According to HISS, an N vacancy near the interface of Al0.5Ga0.5N strained in-plane to the GaN(0001) lattice (1.0 Å into the Al0.5Ga0.5N from interface 1, the Ga-face (0001) of GaN against Al0.5Ga0.5N, site bonded to 1 Al + 3 Ga) (remark: one site in one model; a metastable level in HSE06; the same calculation in HSE06 missed its lab check) has a +3/+2 trap level above the GaN valence band edge of 0.93 eV and a +2/+1 trap level above the GaN valence band edge of 0.89 eV.